First-principles data

At the r2SCAN+rVV10 level, single-layer Ga<sub>2</sub>S<sub>3</sub> with an α-In<sub>2</sub>Se<sub>3</sub>-type structure (at +4% biaxial strain, uniform polarization reversal at fixed lattice, starting with the fourfold metal below and sixfold above, s is the path length over all atoms) (remark: not checked against measurements) shows an electrostatic potential difference Δφ at reaction coordinate s = 2.22 Å, vacuum above minus below of 0.00 V.